Calculated properties

HSE06 predicts that Cr4O3F9 (P1, triclinic) has a calculated smallest direct band-gap energy Eg,dir of 1.90 eV.